Calculated properties

| formula | symmetry | theory | energy of formation [eV/atom] |
|---|---|---|---|
| TlLi$_{2}$AsSe$_{4}$ | I-42m | hybrid DFT (HSE06) | -0.67 |